DFT results

ordered In0.125Al0.875N (space group Cm, monoclinic), platinum dopant on an aluminum site (PtAl), ordered alloy, Wyckoff position 2a, coordinated by 4 N at an average distance of 1.91 Å; HSE06 hybrid DFT; nearest-neighbor Pt-N distance (charge state +2) 1.97 Å; displacement of Pt from the lattice site in charge state +2 0.01 Å; nearest-neighbor Pt-N distance (charge state +1) 1.99 Å; displacement of Pt from the lattice site in charge state +1 0.02 Å; nearest-neighbor Pt-N distance (charge state 0) 2.11 Å; displacement of Pt from the lattice site in charge state 0 0.06 Å